r2SCAN + Boltzmann transport with a constant mean free path gives L12 Pt3Ti (crystal structure from r2SCAN) (remark: this method missed its lab check; the mean Hall coefficient's sign depends on the scattering that is assumed; may not be converged; the bands' parts of the mean Hall coefficient nearly cancel, so unequal scattering could change even its sign) an ordinary weak-field Hall coefficient at 295 K (negative if electron-like) of -0.079 ×10⁻¹⁰ m³/C.

ωB97X-D3(BJ) predicts that gaseous Ti(OH)3 (name: trihydroxotitanium) has a Ti-O distance (center to ligand) of 1.811 Å and a O-Ti-O angle of 120 degrees.